Calculated properties

| compound | space group | case | functional | remark | result |
|---|---|---|---|---|---|
| Mo2C | Pbcn | ζ-Fe2N-type structure, axes a < c < b, in tension along [001], other stresses relaxed | r2SCAN meta-GGA | past the first instability in r2SCAN | volume change (at 15% tensile strain) 6.5 %; volume change (at 17.5% tensile strain) 7.5 %; volume change (at 20% tensile strain) 8.4 %; volume change (at 22.5% tensile strain) 9.2 %; volume change (at 25% tensile strain) 10.0 %; volume change (at 27.5% tensile strain) 10.6 % |
| monoclinic gallium oxide | No. 12 | β-gallia structure, lattice parameters b < c < a, monoclinic angle 104°, compressed in the [001] direction with transverse and shear stresses relaxed | r2SCAN meta-GGA | past the first instability in r2SCAN | volume change (at 12% compressive strain) -5.9 %; volume change (at 14% compressive strain) -7.2 %; volume change (at 16% compressive strain) -8.4 %; volume change (at 18% compressive strain) -9.8 %; volume change (at 20% compressive strain) -11.2 %; volume change (at 22% compressive strain) -12.5 % |
| Ru | Fm-3m | under a constant hydrostatic pressure of 4 GPa, in tension along [111], other stresses relaxed, stress and strain counted from the hydrostatic state | r2SCAN meta-GGA | past the first instability in r2SCAN | volume change (at 5% tensile strain) 3.3 %; volume change (at 7.5% tensile strain) 5.0 %; volume change (at 10% tensile strain) 6.8 %; volume change (at 12.5% tensile strain) 8.5 %; volume change (at 15% tensile strain) 10.3 %; volume change (at 17.5% tensile strain) 11.9 % |
| tetragonal niobium trialuminide | No. 139 | D0₂₂ structure, uniaxial strain (not stress) normal to (001), lateral lattice constrained | r2SCAN meta-GGA | - | volume change (at 1.2% tensile strain) 1.2 %; volume change (at 3% tensile strain) 3.0 %; volume change (at 6% tensile strain) 6.0 %; volume change (at 9% tensile strain) 9.0 %; volume change (at 12% tensile strain) 12.0 %; volume change (at 15% tensile strain) 15.0 % |
| cubic niobium nitride | No. 225 | uniaxial deformation normal to the (110) planes, Poisson effect suppressed | r2SCAN meta-GGA | in r2SCAN the structure is unstable, or nearly so, even before it's strained | volume change (at 1.2% tensile strain) 1.2 %; volume change (at 3% tensile strain) 3.0 %; volume change (at 6% tensile strain) 6.0 %; volume change (at 9% tensile strain) 9.0 %; volume change (at 12% tensile strain) 12.0 %; volume change (at 15% tensile strain) 15.0 % |
| VSi2 | P6222 | C40 structure, in shear on (0001) along [01-10], other stresses relaxed | r2SCAN meta-GGA | - | volume change (at 21% shear strain) 1.0 %; volume change (at 22.8% shear strain) 1.2 %; volume change (at 24.5% shear strain) 1.3 % |